Simulation summary

We ran DFT-LDA on an Ag(Ni) center in Ir₂CoNiAl₄ in #123 (on 1 of 4 sublattice sites) and found that its density of electronic states g(E) within roughly 0.4 eV on either side of the Fermi level is 0.432 states/eV per atom, its total spin magnetic moment of the cell is 0.003 μ_B and its largest single-site spin moment (m_max) is 0.005 μ_B.

We ran DFT-LDA on a neutral V(P) center in La₈SbP₃Te₄ in #166 (32-atom host supercell) and found that its density of electronic states g(E) within roughly 0.4 eV on either side of the Fermi level is 0.479 states/eV per atom.

When P substituting for Se (site 3 of 6) in Hf2Se3 in Cc (1 in 24) is calculated with BEEF-vdW, the density of electronic states g(E) within roughly 0.4 eV on either side of the Fermi level is 0.452 states/eV per atom.

We ran r2SCAN+SOC on a Cd(Ca) center in Ca₄GeP in #123 (on 1 of 16 sublattice sites) and found that its density of electronic states g(E) within roughly 0.4 eV on either side of the Fermi level is 0.400 states/eV per atom.

We ran r2SCAN+SOC on PtBiSe in #198 and found that its density of electronic states g(E) within roughly 0.4 eV on either side of the Fermi level is 0.436 states/eV per atom.

We ran HSE06 hybrid DFT on Cu substituting for Fe in Fe2MnSnN in P4/mmm (1 in 12) (remark: doubtful: the cell isn't fully relaxed) and found that its density of electronic states g(E) within roughly 0.4 eV on either side of the Fermi level is 0.340 states/eV per atom, its spin polarisation in the vicinity of the Fermi level is 6.22 %, its total spin magnetic moment of the cell is 56.28 μ_B and its largest single-site spin moment (m_max) is 3.818 μ_B.

We ran MVS on Sc₂Ti₂MoAl₃ in #22 (remark: doubtful: the average over energy may be far from the value at the Fermi level itself, and can even change the other way) and found that its density of electronic states g(E) within roughly 0.4 eV on either side of the Fermi level is 0.446 states/eV per atom.

When Ag3Cu2Al5 in Cm is calculated with HSE06 hybrid DFT, the density of electronic states g(E) within roughly 0.4 eV on either side of the Fermi level is 0.217 states/eV per atom.